DFT results

At the RPBE//rev-vdW-DF2 level, the elementary step BH$_2$N(CH$_3$)$_2$* + * → BHN(CH$_3$)$_2$* + H* on W(110) (remark: not checked against measurements) shows a ΔE$_r$ (each adsorbed species calculated separately) of -0.11 eV.
According to LDA, wurtzite ZnS with 25% Cd on the cation sublattice (single-domain, fully relaxed Zn$_{36}$Cd$_{12}$S$_{48}$ supercell, one special quasi-random structure) (remark: not checked against measurements) has an elastic constant C$_{11}$ of 123 GPa, an elastic constant C$_{12}$ of 63 GPa, an elastic constant C$_{13}$ of 52 GPa, an elastic constant C$_{33}$ of 144 GPa and an elastic constant C$_{44}$ of 26 GPa.
According to binary-encounter-Bethe (BEB) theory on Hartree-Fock orbitals with an ωB97M-V threshold, gaseous Ir(thd) (name: (2,2,6,6-tetramethyl-3,5-heptanedionato)iridium) (remark: not checked against measurements; Hartree-Fock's electronic state may differ from DFT's) has an ionization rate constant K$_{iz}$ for Maxwellian electrons at T$_e$ = 2 eV of 1.8e-15 m³/s, an ionization rate constant K$_{iz}$ for Maxwellian electrons at T$_e$ = 3 eV of 1e-14 m³/s, an ionization rate constant K$_{iz}$ for Maxwellian electrons at T$_e$ = 5 eV of 5.3e-14 m³/s and an ionization rate constant K$_{iz}$ for Maxwellian electrons at T$_e$ = 10 eV of 2.5e-13 m³/s.
According to HISS + transition-state theory with r2SCAN prefactors, oxygen vacancy (V_O) in low-density amorphous InGaZnO$_4$ (ρ = 4.75 g/cm³) (S1 (168-atom structural model)) (remark: a learned potential made the glass; not checked against measurements) has a lg(D / cm² s⁻¹) at 100 °C, Fermi level at E$_C$, with trapping at charge 0 of -38.3, a lg(D / cm² s⁻¹) at 200 °C, Fermi level at E$_C$, with trapping at charge 0 of -30.1, a lg(D / cm² s⁻¹) at 300 °C, Fermi level at E$_C$, with trapping at charge 0 of -24.7 and a lg(D / cm² s⁻¹) at 400 °C, Fermi level at E$_C$, with trapping at charge 0 of -21.0.
According to r2SCAN+rVV10, monoclinic P21/c ZrO$_2$ co-doped with Ga (12.5%) and Ta (12.5%) on the cation sublattice (fully relaxed Zr$_{24}$Ga$_4$Ta$_4$O$_{64}$ supercell, one special quasi-random structure) has a density ρ of 6.395 g/cm³ and an effective frequency of the polar phonons of 337 cm-1.
According to r²SCAN, the tetragonal polymorph of HfO$_2$ (P42/nmc) with 3.12% of its cation sites taken by Gd and 3.12% by Ta (fully relaxed Hf$_{30}$GdTaO$_{64}$ supercell, one special quasi-random structure) (remark: not checked against measurements; the tetragonal cell has distorted in this method) has a pseudocubic lattice parameter, shortest axis of 5.074 Å, an intermediate edge length of the pseudocubic cell of 5.082 Å and a length of the longest pseudocubic cell edge of 5.217 Å.
According to HISS, W on Ga's site with added F near the interface of amorphous Al2O3 on amorphous InGaZnO4 (0.5 Å into the amorphous InGaZnO4 from interface 1) (remark: one site in one model; shallow levels aren't counted; includes a wider rearrangement of the stack) has an equilibrium trap charge state with E$_F$ at E$_v$ of a-InGaZnO$_4$ of 2 e and a q at E$_F$ = E$_{CBM}$ of amorphous InGaZnO$_4$ of 1 e.
According to r2SCAN-D4/SMD//B3LYP-D4, the aqueous cleavage of the Si-O bond of Si(OSi(OH)3)2(OH)-OSi(OH)3 (a cluster model of SiO2) by water (3 further explicit waters, in pure water, associative path) (remark: this method missed its lab check; the change with temperature is unreliable) has a log10(k$_{Eyring}$/s⁻¹) per bond at 80 °C in pure water of 0.9 and a log10(k$_{Eyring}$/s⁻¹) per bond at 160 °C in pure water of 1.1.
At the GGA-PBEsol level, rutile TiO2 with 2 Er for Ti and 1 O vacancy in 16 formula units (lowest arrangement found, stress-free, space group P1, the ideal rutile cell's axes a ≤ b) (remark: not checked against measurements; the rutile cell can't hold a distortion that may lower it) shows a unit-cell edge length a of 4.637 Å, a lattice constant b of 4.657 Å, a unit cell parameter c of 3.028 Å, a V$_{cell}$/Z of 32.66 Å^3 and a maximum deviation of the cell angles from 90° of 2.9 deg.
According to transition-state theory on r2SCAN+rVV10, the reaction SiMe3(NMe2) → SiMe3* + NMe2* (SiMe3(NMe2) = (dimethylamino)trimethylsilane) on Ru(0001)-(2×2)-O (0.25 ML, hcp sites) (surface cell area 1.01 nm², p = 10 Pa) (remark: this method missed its lab check on sticking probabilities; a higher saddle may lie on the way; with estimated vibrations) has a log10(net TOF / s⁻¹) at 150 °C, without competing reactions of 3.8, a log10(net TOF / s⁻¹) at 250 °C, without competing reactions of 2.6, a log10(net TOF / s⁻¹) at 350 °C, without competing reactions of 1.7 and a log10(net TOF / s⁻¹) at 450 °C, without competing reactions of 0.6.
At the scalar-relativistic ωB97M-V level, the fluorine–titanium neutral-atom pair in isolation (for the lowest-energy unrestricted determinant found) (remark: unlike r2SCAN's) shows a net unpaired electron count at an internuclear distance of 1 Å of 1, a net unpaired electron count at an internuclear distance of 1.4 Å of 1 and a net unpaired electron count at an internuclear distance of 1.5 Å of 1.
According to HISS, an O vacancy filled by one H in amorphous In-Ga-Zn oxide, In:Ga:Zn atomic ratio 10:1:1 (mean value over the sites) (remark: a learned potential made the glass; not checked against measurements; leaves out sites that trap nothing, so probably too deep for the whole film; some of its traps are shallow in r2SCAN, and may ionise in a larger cell) has a (+1/-1) level's depth below the conduction band minimum of -0.79 eV and an energy separation E$_C$ − E$_T$ for the +1/-1 transition, each charge state having made any downhill hop of -0.92 eV.
According to r2SCAN on r2SCAN+rVV10 geometries, the adsorbed product of the step Co(C5H5)(CO)* → Co(C5H5)* + CO* (earlier: CoCp(CO)2 dissociates at its bond to CO) on adsorbate-free Mo (110) facet (θ = 0.89 nm⁻²) (remark: the product may have lower forms) has a work function after adsorption of 4.37 eV.
According to PBE0-D3(BJ)//ωB97X-D3(BJ), the gas-phase ion-pair process e⁻ + Os(OH)$_3$ → Os(OH)$_2$⁺ + OH⁻ + e⁻ (remark: not checked against measurements; includes a large, rough spin-orbit shift; a ground state's spin is unsure) has a 0 K thermochemical threshold energy of 10.02 eV.
According to r2SCAN-D4//ωB97X-D3(BJ), e + Si(OH)$_4$ → OH + Si(OH)$_3$+ + 2e (dissociative ionization, gas phase) (remark: not checked against measurements) has a 0 K thermochemical threshold energy of 12.46 eV.
At the HSE06 on r2SCAN geometries level, an O atom (of a hydroxyl; neighbours Zn at 2.04 Å (which has 4 O), In at 2.15 Å (6 O), In at 2.18 Å (6 O); H at 1.023 Å; 1.02 Å from the defect) at interstitial H (charge -1; as a hydroxyl; nearest metals In at 2.4 Å, Zn at 2.6 Å, In at 2.8 Å, In at 2.8 Å and In at 3.1 Å) in amorphous multicomponent oxide with In, Ga and Zn cations in a mole ratio of 4:1:1 (remark: such values missed their lab check; a learned potential made the glass; metals trap two of the electrons, and in HSE06 such forms are almost never as stable as charge +1; includes a lasting rearrangement of the glass) shows a C_Q(¹⁷O) of -3.70 MHz and a quadrupole asymmetry parameter η of 0.49.